Computed values

r2SCAN+rVV10 gives a neutral Cu interstitial in Mn2GeI6 in P-31m (27-atom cell) (remark: not the ground state) a net spin moment of the cell of 29 μB and a largest spin moment on one atom of 4.611 μB.